Q: What does r2SCAN+rVV10 give for a two-dimensional crystal of Hf₂ZrV₂Se₁₀ [C2/m] (2-layer stack)?
A: The net moment is 0.16 μB per atom.

Task: estimate the r2SCAN result for the (10-10) surface of CeAgPb [P63mc] (4.2 Å film).
Answer: net moment 0.47 μB per atom

Q: What does PBEsol give for the (11-20) surface of CoCuAl5 [R3m] (7.0 Å film)?
A: The net moment is 0.14 μB per atom.

Task: estimate the r2SCAN result for V₂Co₃Ni [C2] (remark: doubtful).
Answer: net moment 0.52 μB per atom

Q: What does OFR2 give for ScFeCo₂C [P4/mmm]?
A: The net moment is 0.23 μB per atom.

Task: estimate the HISS result for MoInO4 [Cmmm].
Answer: net moment 0.17 μB per atom

Q: What does PBEsol give for the (110) surface plane of FeN₄ (iron tetranitride) [P1̄] (thickness t = 5.3 Å)?
A: The net moment is 0.00 μB per atom.

Task: estimate the LDA result for U₂Pt₂In [P4₂/mnm].
Answer: net moment 0.55 μB per atom